DFT results

[HSE06 on r2SCAN geometries] amorphous InGaZnO4 (a-InGaZnO4), O atom (bonded to 2 In and 1 Zn; 2.91 Å from the defect) at an O vacancy (charge 0; the missing O was bonded to 2 In, 1 Ga and 1 Zn; nearest metals In at 1.8 Å, Zn at 1.9 Å, Ga at 2.2 Å, In at 2.7 Å and Zn at 3.2 Å) (remark: such values missed their lab check; a learned potential made the glass): ¹⁷O quadrupole coupling C_Q (eQV_zz/h) = 5.56 MHz